First-principles data

[HSE06 hybrid DFT] RhPdNiAl (F-43m): calculated band gap Eg = 0.00 eV
[DFT (PBEsol)] Zr2CrZn (P4/mmm), (110) surface plane, 6.9 Å thin film: γ_surf = 1.90 J/m2